Computed values

r²SCAN+U predicts that Ca2Co11O22 (space group P-1) has a ρ_calc of 4.41 g/cm^3 and a decomposition energy (negative if stable) of 86 meV per atom.
r²SCAN+rVV10 gives Ag3Al5Se9 (space group P21/c) a ρ_calc of 4.71 g/cm^3, a decomposition energy (negative if stable) of 25 meV per atom and a crystal binding energy relative to isolated atoms of 3.86 eV/atom.
r²SCAN+rVV10 predicts that PbBi3 (space group P-3m1) (no spin) has a ρ_calc of 10.27 g/cm^3, a crystal binding energy relative to isolated atoms of 2.63 eV/atom and a D(E_F) of 0.502 per eV per atom.
r²SCAN gives OTcTi3 (space group P4/mmm) a ρ_calc of 6.43 g/cm^3, a decomposition energy (negative if stable) of -17 meV per atom, a crystal binding energy relative to isolated atoms of 6.05 eV/atom and a D(E_F) of 0.52 per eV per atom.